Within LAK on r2SCAN geometries, Sb_Ga-doped α-Ga₂O₃ (R-3c) at 3.12% Ga-site occupancy (1.3×10^21 cm^-3) (periodic neutral impurities, r2SCAN lattice of the undoped host, spin-orbit coupling neglected) (remark: not checked against measurements) is found to have a mean Sb-p state energy in the conduction band, E − E_VBM of 6.87 eV, a bottom of the Sb p level in the conduction band (above the valence band edge) of 6.56 eV, an antimony p band top in the conduction band above the valence band edge of 7.15 eV, a filling of the conduction-band Sb p level of 0.0 % and a share on Sb of the Sb p level in the conduction band of 30 %.